With B2GP-PLYP-D3(BJ)//ωB97X-D3(BJ), we obtain for gaseous Ni(OH)(dmap) (name: (1-dimethylamino-2-propoxo)(hydroxo)nickel) (remark: not checked against measurements; spin-contaminated; an electronic state is unsure) a vertical electron affinity EA_v of -0.40 eV, an adiabatic electron affinity Eea of -0.08 eV and an anion vertical detachment energy of 0.37 eV.

Calculations on gaseous MoF2Cl4 (name: tetrachlorodifluoromolybdenum) with ωB97M-V//ωB97X-D3(BJ) (remark: not checked against measurements) yield a vertical electron affinity EA_v of 4.95 eV and an adiabatic electron affinity Eea of 5.23 eV.